DFT results

We ran PBEsol on the band of the bend of OH bonded to Si (mixed with the Si-O stretch of OH bonded to Si; motion of the slab's own bonds; one mode per cell) at the reacting site before the step O-H* + Hf(OEt)4 → O-Hf(OEt)3* + EtOH on α-cristobalite SiO2(101) with 4.9 single silanols per nm² (1.6 nm² cell) (remark: such values missed their lab check in r2SCAN+rVV10) and found that its harmonic wavenumber is 991 1/cm. We ran r2SCAN+rVV10 on a gain peak (mostly the symmetric N-H stretch of weakly hydrogen-bonded NH2 bonded to two Hf) in the infrared difference spectrum (after less before, reacting groups only, field normal to the surface, 20 cm-1 line width) of the step N-H* + MoO2Cl2 → N-MoO2Cl* + HCl on aminated monoclinic-phase HfO2(001) surface with 3.8 nm⁻² bridging NH2 plus 3.8 nm⁻² bridging OH (1.1 nm² cell) (remark: such values missed their lab check in r2SCAN+rVV10; the product may have lower forms) and found that its harmonic wavenumber is 3449 1/cm.